We ran HSE06 (partly with r2SCAN force constants) + T-matrix and Boltzmann transport on a lanthanum-on-indium substitution (La_In) in bixbyite indium oxide (In site with C2 symmetry, charge state +2, free-carrier scattering neglected, defect concentration 1 × 10²⁰ cm⁻³, at 300 K, within the RTA) (remark: the same calculation in r2SCAN missed its lab check on dopants that give free carriers; the defect's scattering is probably a little low) and found that its frequency at which the cumulative κL reaches 50% of its total is 1.2 THz and its phonon MFP Λ at κ_cum/κL = 50% is 140 nm.